DFT results

Calculations on interstitial F in AgIn3Sb2Te2 [P-4m2] with a hydrogen-like model (on r2SCAN+rVV10's band mass) (remark: a hydrogen-like estimate) yield an acceptor CTL w.r.t. VBM of 0.04 eV and a deepest defect transition level, from the nearer of the VBM and CBM of 0.04 eV.
Calculations on the (110) surface of RhAuBe2 [Fm-3m] with DFT (r2SCAN) yield a r²SCAN ΔE_ads(H) of -0.48 eV, a r2SCAN-calculated adsorption energy E_ads for CO of -1.85 eV and a difference in adsorption energy (H minus CO) at the r2SCAN level of 1.37 eV.